monoclinic Al5Ag3 (Cm, no. 8) by BEEF-vdW => N(E) within ~0.2 eV of E_F 0.266 states/eV per atom
monoclinic LaBa3S4 (P2/c, no. 13), (110) facet, 11.1 Å film by HISS => vacuum work function 1.27 eV
hexagonal AlZr5Sb3 (P63/mcm, no. 193), Al-site Sn, 1 in 4 by r²SCAN => substitutional energy 0.28 eV
tetragonal Ni5Pt4 (I4/mmm, no. 139), (100) facet, 7.8 Å film by r²SCAN => vacuum work function 4.66 eV
cubic PdSe2 (Pa-3, no. 205), Pd-site Cd, 1 in 8 by rVV10+SOC => N(E) within ~0.4 eV of E_F 0.575 states/eV per atom
tetragonal Co8Fe (I4/mmm, no. 139) by HSE (remark: doubtful: it includes the strain energy of another functional's geometry) => heat of formation -0.12 eV per atom
tetragonal InKTe2 (I4/mcm, no. 140) by HSE => heat of formation -0.84 eV per atom
NiPt5, (010) slab, about 12 Å thick, with Cu for the outermost Pt by HSE (remark: doubtful) => N(E) within ~0.2 eV of E_F 0.322 states/eV per atom
CaLa2Zn (Immm), neutral Ca vacancy, 36-atom cell by HSE => N(E) within ~0.4 eV of E_F 0.781 states/eV per atom
hexagonal Ga3Y10As3 (P-62m, no. 189), neutral missing Y atom (3-fold site), 32-atom cell, from the pure elements by r²SCAN => ΔE_f 2.40 eV
monoclinic Ag2B2S3Se (C2, no. 5) by HSE => theoretical maximum gap around the Fermi energy 2.775 eV, theoretical HOMO-LUMO gap 2.775 eV
monoclinic V2Cd2O7 (C2/m, no. 12) by r²SCAN => Debye temperature derived from elastic moduli 350.6 K
SrPt2CuGa (I-4m2), (100) surface, 8.3 Å film by HISS (remark: doubtful: it includes the strain energy of another functional's geometry) => surface energy per unit area 1.06 J/m2
NbS2, Nb-site Bi in a sheet, 1 in 12 by DFT-LDA => vacuum work function 5.60 eV
trigonal Ta2BaO6 (P-31m, no. 162) by GGA-PBEsol (remark: doubtful) => effective mass of electrons 1.90 m_0
Hf4MnFe3 (P4/mmm), (110) surface, 11.0 Å film by r²SCAN (remark: doubtful) => vacuum work function 4.51 eV